Cu3Au-type ZrIr3, (111) slab, thickness t = 11.5 Å | DFT (PBE) | work function φ: 4.7 eV